* CrAu4 in I4/m, no. 87: r2SCAN meta-GGA Fermi-level density of states g(EF) in the presence of SOC 0.27 per eV per atom
* AuAlSn in P4/nmm, no. 129: r2SCAN meta-GGA Fermi-level density of states g(EF) in the presence of SOC 0.32 per eV per atom
* Sr4PdPt2 in Cm: r2SCAN meta-GGA Fermi-level density of states g(EF) in the presence of SOC 0.38 per eV per atom
* ordered Hf0.5Zr0.5Nb in Cmm2, no. 35: r2SCAN meta-GGA Fermi-level density of states g(EF) in the presence of SOC 1.37 per eV per atom, atomization energy per atom with SOC 5.98 eV atom⁻¹